Simulation summary

Crystal  Space group  Case  Functional  Remark  Result  experiment
rutile HfO₂  -  -  DFT (PBE)  -  a 4.859 Å; lattice parameter c 3.224 Å; ρ 9.181 g/cm³; mean NN distance 2.095 Å; avg. distance from Hf to its 6 NNs 2.096 Å  HfO2 (tetragonal, P42/nmc): density 10.01 g/cm³ (high-temperature phase)
IrCoNiSi6  I4mm  (100) surface, 3.8 Å film  DFT (PBE)  -  electron work function 4.47 eV  -
Ru₂WZr₃Si₃  #38  (010) surface plane, 11.8-Å-thick slab  r2SCAN meta-GGA  -  electron work function 3.97 eV  -
MoW₃S₄Te₄  #6  Br substituting for S (Br(S)) (site 2 of 4), 1/8 substitution  PBE+D3(BJ)  -  DOS within ~0.4 eV of E_F 0.319 states/eV per atom  -
Cu₂SrO₃  #65  (100) surface plane, 6.0-Å-thick slab  DFT (PBE)  -  mean NN distance 2.029 Å; z_max − z_min of the slab's atomic positions 4.099 Å; shortest interatomic distance 1.881 Å  -
TiZrHf₂O₈  #82  neutral O vacancy (V(O)) (4-fold site), vs. pure elements, 24 atoms/cell  DFT (PBE)  doubtful: it includes the strain energy of another functional's geometry  E_form 5.48 eV  -
Ge₃STe₂  #8  neutral Te vacancy (V(Te)) (site 2 of 2), vs. pure elements, 24 atoms/cell  DFT (PBE)  doubtful: it includes the strain energy of another functional's geometry  E_form 1.72 eV  -
Sb₂Se₂Te  #166  two-dimensional crystal, N = 2 layers  r2SCAN+D4  -  cleavage energy E_cl 0.27 J m⁻²  -
SnTaSe₄  #164  Bi substituting for Ta (Bi(Ta)), 1/4 substitution  rev-vdW-DF2  -  DOS within ~0.4 eV of E_F 0.223 states/eV per atom  -
ordered Mg₂Si₀.₇₅Ge₀.₂₅  #221  -  PET-OMat-S (machine-learned potential)  -  modulus of rigidity (Hill average) 44.82 GPa; Hill Young's modulus E_H 108.3 GPa; ω_max(Γ) of the simulation cell 321.4 cm-1; enthalpy of mixing ΔH_mix from the Fm3̄m end members Mg₂Si and Mg₂Ge -0.557 meV/atom; Poisson's ratio ν_H in the Hill approximation 0.208; longitudinal sound speed in the polycrystalline material 7.347 km s⁻¹  -
TaTi2C2Si  P-6m2  -  vdW-DF-cx  -  DOS within ~0.4 eV of E_F 0.365 states/eV per atom  -
Ta₂O₂F₃  #15  neutral Ta vacancy (V(Ta)), supercell of 28 atoms  DFT (PBE)  -  mean outward NN displacement Δr around the defect 0.184 Å; maximum atomic displacement in the host lattice 0.519 Å  -